Q: What does MACE-MPA-0 (machine-learned potential) give for trigonal ordered CoAl0.5In0.5 (P-3m1) (remark: without LO-TO splitting)?
A: The highest zone-center phonon frequency is 331 cm⁻¹.

Task: estimate the HSE result for trigonal Sn4AgAuPd2 (P-3m1).
Answer: volume 21 Å³ per atom

Task: estimate the rVV10 result for monoclinic C4H9NO4S (Pc).
Answer: hole mass (harmonic mean over directions) 2.255 m_e

Task: estimate the GGA-PBEsol result for InAl2N2Sb (P3m1).
Answer: volume 17 Å³ per atom

Q: What does AM05 give for orthorhombic ZnCuRbS2 (Cmme)?
A: The formation energy is -0.7 eV per atom.

Task: estimate the HSE result for trigonal ZnPtPdTe6 (P312).
Answer: density of states within about 0.2 eV of the Fermi level 0.379 states/eV per atom

Task: estimate the SCAN+rVV10 result for cubic MoF3 (Pm-3m).
Answer: net magnetic moment 0.8 μB per atom

Task: estimate the LDA result for tetragonal Co2CrGe (P4/mmm) (+1.6% biaxial strain in the (110) plane).
Answer: density of states within about 0.2 eV of the Fermi level 0.579 states/eV per atom, mean Fermi velocity 2.141 10⁵ m/s, spin polarisation near the Fermi level 79.91 % and largest spin moment on one atom 2.180 μB

Q: What does r²SCAN give for monoclinic ScNa2SbSe4 (P2/m)?
A: The volume is 24 Å³ per atom.

Q: What does PET-MAD-S 1.6 (machine-learned potential) give for orthorhombic SnCd5Se4Te2 (Pmm2)?
A: The lowest optical phonon at the zone centre (negative if imaginary) is -113.8 cm⁻¹.

Q: What does HSE give for orthorhombic ordered Rb2Al2.5In0.5 (Imm2) (+1% biaxial strain in the (001) plane)?
A: The theoretical band gap is 0.4 eV.

Q: What does BEEF-vdW give for triclinic CoFeBa6C8 (P-1) (remark: doubtful: it includes the strain energy of another functional's geometry)?
A: The formation energy is -0.1 eV per atom.